At the r²SCAN+rVV10 level, triclinic molybdenum(VI) nitride trichloride in P-1 shows a hole density-of-states effective mass of 9.0 m₀, a hole effective density of states (Nv) at room temperature of 6.8e+20 cm⁻³ and an energy separation ΔE to the next valence band of 0.00 eV.